{"formula": "Zn23Be2S24", "sg": "P1", "xc": "DFT-r2SCAN", "volume [Å³/atom]": 19}
{"formula": "Zr₃W₂Si₃C", "sg": "P6₃/mcm, no. 193", "case": "(11-22) face", "xc": "DFT-r2SCAN", "surface energy [J/m2]": 2.3}
{"formula": "inverse spinel CuGa2O4", "sg": "Imma", "case": "(103) surface", "xc": "r2SCAN+U+rVV10", "surface energy [J/m2]": 1.6}
{"formula": "LaNb₃W₃MoS₁₄", "sg": "P-6, no. 174", "xc": "r2SCAN+rVV10", "volume [Å³/atom]": 21}
{"formula": "Li₂TiN₂", "sg": "I4₁/acd, no. 142", "xc": "DFT-r2SCAN", "volume [Å³/atom]": 11}
{"formula": "Cu₂MgTiO₄", "sg": "C2/c, no. 15", "xc": "DFT-r2SCAN", "net magnetic moment [μB/atom]": 0.0}
{"formula": "NiZnP", "sg": "P4/nmm, no. 129", "case": "(111) face, no spin", "xc": "DFT-r2SCAN", "surface energy [J/m2]": 0.9}
{"formula": "CaTi₂MoN₄", "sg": "P6₃/mmc, no. 194", "xc": "DFT-r2SCAN", "net magnetic moment [μB/atom]": 0.0}